Sc2Te3(100) slab (Fddd, No. 70), t_film = 6.1 Å
functional: r2SCAN
valence band maximum below the vacuum level: 4.94 eV

Rb4Hg2O(010) slab (C2/m, No. 12), t_film = 8.5 Å
functional: HSE06
remark: doubtful: the cells may differ in a second way, such as a distortion that only some of them made, so their differences needn't come from the stated change
valence band maximum below the vacuum level: 1.88 eV